At the N12-SX level, the Al2BAs3(100) surface (I-4m2) (9.4 Å thick) shows an electron affinity of 4.5 eV.
At the HSE12s level, an ultrathin sheet of 16H polytype of CdI2 (P63mc) (2-layer-thick film) shows an electron affinity of 3.6 eV.
At the HSE12s+SOC level, the Si4CGe3(100) surface (I-42m) (13.1 Å thick) shows an electron affinity of 4.6 eV.
According to LDA+SOC, the BeHgS2(11-20) surface (R3m) (9.3 Å thick) has an electron affinity of 4.6 eV.